Calculated properties

Calculations on MgHf2N3 [C2/m, #12] with r²SCAN yield a smallest principal plasma frequency ħω_p of 5.03 eV, a second-largest principal plasma energy ħω_p as a fraction of the largest of 0.95, a solar absorption efficiency of a flat surface of 46 %, a visible light transmittance of a film 200 nm thick of 7 %, a plasmonic figure of merit −ε′/ε″ at 555 nm of 0.00 and a spectral reflectance at 555 nm of 9 %.

With r2SCAN+D4, we obtain for Pa2Te [P4/nmm, #129] a magnetization M of 0.00 μ_B/atom.

With r²SCAN, we obtain for a (3 3 1)-oriented MgIr2O4 surface [Fd-3m, #227] a WF of 4.67 eV.

With r²SCAN, we obtain for TiGeWO6 [Cmmm, #65] a lowest zone-centre optical mode frequency of 113 cm^-1.

Calculations on WMo2Se2S4 [Cmcm, #63] with PBEsol, with HSE06's band energies yield an acoustic-phonon share of the inverse hole mobility 1/μh (nearest 5%) of 55 %, a momentum scattering time of holes of 210 fs, a hole mobility μh along the most favorable axis, calculated with full matrix elements of 660 cm²/(V s), a magnitude of the thermoelectric power α for hole doping of 10¹⁸ cm⁻³ within that model of 400 uV/K, a HSE06 valence-band density-of-states mass of 0.70 mₑ and a μ(m*_DOS/m0)^(3/2) for holes of 310 cm²/(V s).

With perturbation theory (r2SCAN), we obtain for Sb2Te3 [P-3m1] (temperature: 300, bands: hse06, carriers: holes, doping: 19) an ε_inf specified in the AMSET settings of 29.4.

Calculations on BaWNF5 [P21, #4] with HSE yield a mean atomic volume of 16.9 Å³/atom.

With HSE, we obtain for Zr3TiO8 [I-42m] (remark: without LO-TO splitting) an ω_max(Γ) of 764 cm^-1.

Calculations on V3Os5CuGe [R3m, #160] with r²SCAN yield a G-modulus of 130 GPa and a Young's modulus of elasticity of 342 GPa.

With r2SCAN+DMFT at 600 K with a fixed double counting, we obtain for Mn4Al3Si5 [P2, #3] (double counting: fixed, bands: r2scan, kelvin: 600) (remark: with mostly assumed scattering) a paramagnetic-state electron thermal conductivity at 600 K from dynamical mean-field theory of 3.0 W/mK.

With r²SCAN, we obtain for MgVRu2 [Fm-3m, #225] a ΔEf of -0.21 eV per atom.

Calculations on KRaHgAs [F-43m, #216] with HSE yield a calculated Eg of 1.17 eV.